formula & symmetry & case & theory & theoretical band-gap energy [eV] \\
\hline
Nb3AlCN & P-3m1 & - & PBEsol & 0.00 \\
Zr6RuAlC4 & P-6m2 & - & LAK & 0.00 \\
Sc2AlN3 & Immm & - & HSE06 & 1.57 \\
SrCd$_{2}$O$_{3}$ & Immm, orthorhombic & lattice fixed to that of SrZn$_{2}$O$_{3}$ & HSE03 & 1.18 \\